First-principles data

According to DD-PBE0, Si self-diffusion along the Σ9 (114)[1-10] symmetric tilt grain boundary in diamond-cubic Si (with charge 0) (remark: not checked against measurements) has a migration activation energy of Si monovacancies along [1-10] of 1.26 eV, a migration activation energy of Si monovacancies along [22-1] of 1.81 eV, a Si SIA migration energy along [1-10] of 0.37 eV and a Si SIA migration energy along [22-1] of 0.98 eV.